Simulation summary

- amorphous Si3N4 with 4.3 × 10¹⁴ F/cm² and 4.3 × 10¹⁴ NH/cm², etch step (*N)2(*NH)SiF + HF(g) + NH3(g) → (*N)(*NH)SiF2 + *NH + NH3(g) (HF breaking the Si-N back bond (to *N), with NH3 as the proton's relay), at the Si that starts bonded to F at 1.59, N at 1.69, N at 1.80 and N at 1.84 Å, whose 1.84 Å bond breaks, 1.16 nm² cell: HSE06-D3(BJ)//r2SCAN+rVV10 (remark: its edge-sharing tetrahedra may be unusually reactive; one patch of a glass that a learned potential made; one site of one small amorphous model; the surface is metastable, as it has a lower form) theoretical thin-slab band gap including surface states after the reaction step and removal of any gaseous product 5.09 eV, vacuum-referenced energy of the slab's highest occupied state after reaction and desorption of any volatile product -7.11 eV, E_LUMO − E_vac of the slab (after the step, any gaseous product desorbed) -2.02 eV
- unpassivated Si0.5Ge0.5(100), p(2×2) buckled-dimer reconstruction, etch step (*Ge)(*GeCl)(*Si)SiCl → (*Ge)(*Si)SiCl2 + *Ge (Cl moving from its neighbour; once the site has reacted with 1 Cl2), 1.22 nm² cell: r2SCAN+rVV10 (remark: its k-points omit Γ, so the gap may be too wide; one random arrangement of the alloy) theoretical E_gap (thin slab, incl. surface states, before reaction) 0.67 eV, theoretical band gap of the thin slab at the transition state, including surface states 0.72 eV, theoretical post-reaction thin-slab bandgap (products adsorbed, surface states included) 0.73 eV
- Si(100)-2×1 with the dangling bond of every dimer atom saturated by one H, etch step (*Si)2(*SiH)SiF + HF(g) → (*Si)(*SiH)SiF2 + *SiH (HF breaking the Si-Si back bond; doped with P; P in place of a subsurface Si, two bonds from the site), 1.18 nm² cell: HSE06-D3(BJ)//r2SCAN+rVV10 (remark: a state is metallic, and so sensitive to the k-mesh; for very heavy doping, and the dopant's effect is uncertain by about 0.1 eV; its electronic state is in doubt; its k-points omit Γ, so the gap may be too wide) theoretical post-reaction thin-slab bandgap (products adsorbed, surface states included) 0.03 eV
- a-HfO2 at a surface coverage of 6.7 OH/nm², reaction O-H* + InMe3 → O-InMe2* + CH4 (first ligand exchange), 1.19 nm² cell: HSE06-D3(BJ)//r2SCAN+rVV10 (remark: one patch of a glass that a learned potential made) theoretical energy gap of the unreacted thin slab including surface states 5.28 eV, E_HOMO (slab, vs. vacuum, before reaction) -6.39 eV, vacuum-aligned lowest empty level of the slab before the surface reaction -1.11 eV, theoretical thin-slab band gap including surface states at the transition state 5.28 eV, theoretical thin-slab band gap including surface states after the reaction and removal of any gaseous product 5.23 eV, E_HOMO − E_vac of the slab after the reaction step with any gaseous product removed -6.45 eV
- Ge(111), with one H on each top Ge atom, etch step (*Ge)2GeF2 + HF(g) + H2O(g) → (*Ge)GeF3 + *GeH + H2O(g) (HF breaking the Ge-Ge back bond, with H2O as the proton's relay; once the site has reacted with 1 HF), 1.25 nm² cell: HSE06-D3(BJ)//r2SCAN+rVV10 (remark: its k-points omit Γ, so the gap may be too wide) theoretical E_gap (thin slab, incl. surface states, before reaction) 1.89 eV, HOMO level of the slab before the etch step (E_vac = 0) -5.38 eV, LUMO level of the slab before the etch step (E_vac = 0) -3.49 eV, theoretical band gap of the thin slab at the transition state, including surface states 1.69 eV, theoretical thin-slab band gap including surface states after the reaction step and removal of any gaseous product 1.85 eV, vacuum-referenced energy of the slab's highest occupied state after reaction and desorption of any volatile product -5.64 eV
- α-cristobalite SiO2(101) slab with 4.9 single Si–OH groups per square nanometer of surface, reaction O-SiH3* + glycol → O-SiH2(OCH2CH2OH)* + H2 (co-reactant's ligand exchange; following O-H* + SiH3(NiPr2) → O-SiH3* + HNiPr2; the grafted Si is bonded to one O of the surface), 1.63 nm² cell: r2SCAN+rVV10 theoretical energy gap of the unreacted thin slab including surface states 6.59 eV, theoretical thin-slab band gap including surface states at the transition state 5.43 eV, theoretical thin-slab band gap including surface states after the reaction and removal of any gaseous product 6.46 eV
- pristine rutile SnO2(110), etch step CF4(g) → CF3 (on 1 O) + F (on 1 Sn) (CF4 breaking its C-F bond), 1.29 nm² cell: r2SCAN+rVV10 (remark: sensitive to the slab's thickness) theoretical E_gap (thin slab, incl. surface states, before reaction) 1.39 eV, theoretical band gap of the thin slab at the transition state, including surface states 1.37 eV, theoretical post-reaction thin-slab bandgap (products adsorbed, surface states included) 1.41 eV
- pristine AlAs(110), reaction Sn (adatom) + Al (top layer) → Sn (top layer) + Al (adatom) (incorporation of an adatom), 1.36 nm² cell: HSE06-D3(BJ)//r2SCAN+rVV10 (remark: its k-points omit Γ, so the gap may be too wide) theoretical gap of the thin slab with its surface states (with Sn as an adatom) 1.62 eV, highest occupied level of the slab (with Sn as an adatom, relative to vacuum) -5.29 eV, lowest unoccupied level of the slab (with Sn as an adatom, relative to vacuum) -3.67 eV, theoretical gap of the thin slab with its surface states (with Sn in the top layer, and the Al atom that it displaced as an adatom nearby) 2.03 eV, highest occupied level of the slab (with Sn in the top layer, and the Al atom that it displaced as an adatom nearby, relative to vacuum) -5.53 eV, lowest unoccupied level of the slab (with Sn in the top layer, and the Al atom that it displaced as an adatom nearby, relative to vacuum) -3.51 eV